DFT results

the reaction Ru(acac)2(CO)2* + O* → Ru(CH3C(O)CHC(CH2)O)(acac)(CO)2* + OH* on Ru(0001) precovered with 7.5 O per nm² (1.59 nm² cell, acac: acetylacetonate) was studied in rev-vdW-DF2, where its length of the breaking C-H bond in the transition state equals 1.32 angstrom, its d_TS(H-O), forming bond equals 1.37 angstrom, its magnitude of the TS imaginary frequency with the slab atoms held fixed equals 1393 cm⁻¹, its net Bader charge of the adsorbate at the transition state equals -1.18 e and its zero-point energy correction to the forward activation energy equals -0.12 eV.